Computed values

cubic polonium (111) surface [Pm-3m], 11.4 Å thick layer by PET-MAD-S 1.6 (machine-learned potential) → E_surf 0.38 J/m2
MgCdZnO3 [P63mc], neutral Zn-on-Cd antisite, 48-atom cell, from the pure elements by DFT (r2SCAN) → ΔEf -1.12 eV
cubic RhNiAl₂ (110) surface [Fm-3m], 8.3 Å thick layer by hybrid DFT (HSE06) (remark: doubtful: it includes the strain energy of another functional's geometry) → E_surf 1.60 J/m2
orthorhombic Y₃SnTe₂ [Immm], point defect I_Te, 25% I doping by HSEsol → DOS within ~0.4 eV of EF 0.369 states/eV per atom
monoclinic CsRb₄F₅ (100) surface [C2/m], 5.8 Å thick layer by DFT (r2SCAN) → electron affinity χ 0.95 eV
hexagonal TiFeP [P-62m] by DFT (PBEsol) → unit cell dimension a 5.902 Å, unit-cell edge length c 3.537 Å, theoretical density 6.288 g/cm^3, mean NN distance 2.346 Å, shortest interatomic distance 2.277 Å
tetragonal Hf₇C₂N₅ [I4/mmm], point defect Ti_Hf (site 3 of 4), 14.3% Ti doping by DFT (r2SCAN) → unit cell dimension a 3.193 Å, unit-cell edge length c 31.83 Å, average distance from the dopant site to its 6 nearest neighbors 2.261 Å, ΔV/V (per-atom volumes) -2.240 %
HfTi3Ge4 [Pmmm] by rSCAN → DOS within ~0.4 eV of EF 0.488 states/eV per atom
cubic Nb₆FeSn [Pm-3], point defect Pb_Sn, site fraction 1/4 by PBEsol+DMFT → largest paramagnetic-state d-shell local moment at long times 0.975 μB, largest instantaneous d-shell magnetic moment 2.147 μB
triclinic Ba₂Se₃ [P-1] by hybrid DFT (HSE06) → theoretical smallest direct gap 2.237 eV
tetragonal HfRh₂Zn [P4/mmm], neutral point defect V_Hf, 32-atom supercell, referenced to the pure elements by DFT (r2SCAN) → ΔEf 3.93 eV
monoclinic K₂Te₅ [C2/m], neutral point defect V_K, K-rich case, periodic cell with 28 atoms by DFT (PBEsol) → ΔEf 2.34 eV
MgGa12 [Im-3], (001) surface, 7.7 Å film by DFT (PBEsol) (remark: doubtful) → DOS within ~0.2 eV of EF 0.382 states/eV per atom
rhombohedral Ta₇Mo (11-20) surface [R-3m], 4.6 Å thick layer by DFT (PBEsol) → theoretical Eg 0.00 eV
Ba2Rh [P-3m1], neutral Rh vacancy (site 2 of 2), 36-atom cell, Ba-rich by PET-MAD-S 1.6 (machine-learned potential) → ΔEf -0.40 eV
monoclinic HfZrSe₃Te [C2/m] by HSE06+D3(BJ) → theoretical widest band gap in the vicinity of the Fermi level 0.404 eV, theoretical HOMO-LUMO energy gap ΔEHL 0.404 eV
high-pressure delta-vanadium pentoxide, point defect N_O (site 1 of 3), 10% N doping by LDA+U → net spin magnetization integrated over the cell 1 μB, largest atomic spin magnetic moment 0.550 μB
monoclinic RuBiO₄ [P2₁/c] by DFT (PBEsol) (remark: without LO-TO splitting) → ω_max(Γ) 673 cm⁻¹
monoclinic Ba₃SrMg₂Si₄O₁₄ [Cm] by SevenNet-0 (machine-learned potential) → E_f -3.01 eV per atom
RbK2TiCl6 [R-3] by PET-OMat-S (machine-learned potential) → E_f -1.99 eV per atom
benitoite-type BaSi₄O₉, point defect Zn_Si (6-fold site), site fraction 1/8 by DFT (PBEsol) → substitution energy E_sub 8.43 eV
monoclinic AuAgCuIn₃ (110) surface [C2/m], 14.1 Å thick layer by vdW-DF-cx (remark: doubtful: it includes the strain energy of another functional's geometry) → E_surf 0.94 J/m2
MgCd3STe3 [P3m1] by DFT (r2SCAN) → effective mass of electrons 0.14 m0
Rb2KRhCl6 [P-3m1], Te substituting for Cl, 1 in 18 by DFT (PBEsol) → substitution energy E_sub 2.69 eV